W₅B₂₁ (P6₃/m)
functional: optB86b-vdW
isotropic shear modulus: 241 GPa
isotropic Young's modulus: 563 GPa
isotropic Poisson's ratio: 0.170